With HSEsol, we obtain for rhombohedral AlSi₄C₄N (R3m) a formation energy from the elements of -0.5 eV atom⁻¹.
With r²SCAN, we obtain for cubic PtMgNaH₆ (F4̄3m) a formation energy from the elements of -0.2 eV atom⁻¹.